* CoAu₅ (Cmmm): LDA+SOC (remark: not the ground state) calculated band gap 0.0 eV
* Y2ZrAg3 (P-3m1): HSE06 V/N 23 Å3/atom
* CoPt3Si8 (Pm-3m): PET-OMat-S (machine-learned potential) E_f -0.4 eV per atom
* K₃Li₃P₂ (R3̄m): r2SCAN frequency of the lowest Γ-point optical mode (negative values denote imaginary frequencies) 66.03 cm⁻¹, mean high-frequency relative permittivity 5.019, n∞ (orientational average) 2.240
* BaScGeF (P4/nmm), +1% isotropic strain within the (110) plane: HSE06 calculated band gap 1.3 eV
* FrRuF₆ (R3̄m): PBEsol (remark: without LO-TO splitting) highest-frequency Γ mode without LO–TO splitting 637 cm⁻¹
* CdInAsS (R3m), -0.75% strain applied along the [0001] axis: HSE06 calculated band gap 0.9 eV
* Al₂PAs (P4̄m2): PBEsol V/N 22 Å3/atom
* Hf₂TaSe₄Te₂ (C2/m): r2SCAN+D3(BJ) shear modulus (VRH average) 22.11 GPa, VRH-averaged elastic modulus E 53.21 GPa, ν (Hill average) 0.204
* MgCd2ZnTe4 (I-4): PBEsol V/N 32 Å3/atom
* TaZnGe₂ (P4/nmm): r2SCAN+SOC DOS within ~0.2 eV of EF 0.425 states/eV per atom
* MgWRh₂ (P4/mmm), +1.5% isotropic strain within the (100) plane: PBEsol (remark: without LO-TO splitting) highest-frequency Γ mode without LO–TO splitting 272 cm⁻¹